Calculated properties

orthorhombic CuSbSnS4 (Imma), Pb substitutional on Sn, sublattice concentration 1/4 by r2SCAN meta-GGA -> substitutional energy 0.40 eV
Sc2InAl3N6 (Pmm2), O substituting for N (next to 4 Al and 2 In), 1 in 24 by MACE-MPA-0 (machine-learned potential) -> substitutional energy -3.04 eV
tetragonal AgZn2AlO4 (I-42m), Ge substitutional on Al, sublattice concentration 1/4 by HSE06 hybrid DFT (remark: doubtful: it includes the strain energy of another functional's geometry) -> substitutional energy 3.94 eV
HfTaSe (P4/nmm), W substituting for Ta, 1 in 8 by r²SCAN+D3(BJ) -> substitutional energy 0.19 eV